Mo2ScZn3O8 [P-1, triclinic]; r²SCAN+U, with HSE06's ε∞; total (electronic + ionic) dielectric constant 14.2
Mg2GaAsN4 [Pmn21]; HSE; E_f -0.54 eV/atom
ZnGeTeO6 (0001) surface [P312, trigonal]; r²SCAN+rVV10 (remark: may be polar); surface energy per unit area 2.06 J/m2
Sc3GeN2 [C2/m]; r²SCAN; theoretical energy gap 0.00 eV
Cd5TeS4 [I-4m2, tetragonal]; phonons at Γ and the response to a field (r²SCAN); low-frequency dielectric constant used as input to AMSET 9.8; polar phonon effective energy ħω_eff 32 meV
Sr5Ga6O14 [P21/c]; HSE; volume 14.6 A^3/atom
BaMn2As2 [I4/mmm]; r²SCAN; compression modulus 50 GPa
InSc3S6 [C2, monoclinic]; HSE; theoretical minimum direct band gap 2.39 eV